Simulation summary

Formula	Symmetry	Case	Functional	Work function [eV]	measured
NbMoO$_4$	-	two-dimensional crystal	DFT (PBE)	7.3	-
(001)-oriented pyrite-type copper diselenide surface	-	12.1 Å film	DFT (PBE)	4.9	-
YNiAl	P-62m	(10-10) surface, 18.1 Å film	WC	2.5	-
(110)-oriented OsCoSb$_4$ surface	No. 10	8.5 Å film	DFT (PBE)	4.5	-
(100)-oriented HfNi$_2$Si$_2$ surface	No. 139	5.6 Å film	DFT (PBE)	4.6	-
ThCr2Si2-type BaRu2As2	I4/mmm	(101) surface, 11.8 Å film	DFT (PBEsol)	4.3	-
hcp Ni	P63/mmc	(0001) surface, 8.2 Å film	DFT (PBE)	5.1	Ni (Fm-3m): work function 5.03 eV (polycrystal, thermionic)
W2MoSiGe5	C2	(001) surface, 20.2 Å film	revTPSS	4.4	-